When 3R-stacked bilayer MoSe2 (AbA BcB) (strain: +4% biaxial, stacking order: bottom → top, anions: uppercase) is calculated with optB86b-vdW (remark: not checked against measurements), the Δφ (electrostatic potential in vacuum, above minus below) is -66.2 mV, the rigid-layer shear mode frequency is 18.6 1/cm, the rigid-layer breathing mode frequency is 30.3 1/cm, the VB1–VB2 splitting at K is 72 meV and the electrostatic potential offset Δφ of the upper layer relative to the lower (averaged over atomic positions) is -64.4 mV.
When an O atom (in C3H9OSi; bonded to C and Si, and to Al of the surface) of reacted SiMe3(OMe) (split into C3H9OSi (on Al and O) and CH3 (on Al)) on bare alpha-Al2O3 (0001) (at a coverage of 0.73/nm²) is calculated with r²SCAN on r²SCAN+rVV10 geometries (remark: other products may be lower), the ground-state Bader charge of O is -1.44 e, the final-state partial charge on O from Bader analysis, including the charge of the core hole is -0.84 e and the adsorbate Bader electron gain in the core-hole state (overstates charge transfer) is 0.13.